First-principles data

1. CdSiP2 (space group I-42d), +3.6% uniaxial strain along [110]: HSE06 calculated energy gap 1.76 eV [measured: unstrained CdSiP2 (chalcopyrite, I-42d): band gap = 2.2 eV (0 K)]
2. Cd2Zn3S2Se3 (space group Imm2), +1.5% biaxial strain in the (001) plane, other dimensions held: r²SCAN calculated energy gap 1.42 eV
3. Sr3SeO6 (space group R-3), in the unit cell of Ba3SeO6: r²SCAN0 calculated energy gap 4.74 eV
4. ZnCdI4 (space group P222_1): OFR2 calculated energy gap 2.78 eV
5. CdAlAsSe (space group R3m), (0001) biaxial strain, ε∥ = -3%, ε⊥ = 0: HSE06 calculated energy gap 2.13 eV
6. SrCaHf2N4 (space group P4mm), biaxial ε∥ = -0.8%, (001) plane: HSE06 calculated energy gap 2.74 eV
7. RuPt2Li (space group P4/mmm), in the unit cell of RuPt2Au: HSE06 calculated energy gap 0.00 eV
8. NaTlIn2Cl4 (space group P2/m): r²SCAN calculated energy gap 1.71 eV
9. SrPdNiZn (space group R3m): HSE06 calculated energy gap 0.00 eV
10. B2Al4P5As (space group P3m1), biaxial ε∥ = -0.75%, (0001) plane: r²SCANh calculated energy gap 1.28 eV
11. ReO3-type CaZrF6: vdW-DF-cx calculated energy gap 6.82 eV
12. In3GaSe2S2 (space group Cm), external pressure of 1.5 GPa: HSE06+D3(BJ) calculated energy gap 1.62 eV
13. Pt2Co3 (space group R-3m): HSE06 calculated energy gap 0.00 eV
14. chalcopyrite AgFeSe2 (space group I-42d): HSE06 calculated energy gap 1.71 eV [measured: band gap = 0.23 eV (chalcopyrite)]
15. MoMnFeAl (space group P4mm), +3.6% biaxial strain in the (100) plane: HSEsol calculated energy gap 0.00 eV
16. SrCdSi (space group P6_3/mmc): optPBE-vdW calculated energy gap 0.00 eV